DFT results

r2SCAN+rVV10//rev-vdW-DF2 gives the Langmuir–Hinshelwood step cyclo[C(C(CH2)2)CCHC(CH3)CHCH](a) + O(a) → cyclo[C(C(CH)(CH2))CCHC(CH3)CHCH](a) + OH(a) over Ru(10-15) (remark: not checked against measurements) an energy change of the surface reaction, each species adsorbed on its own of 0.03 eV.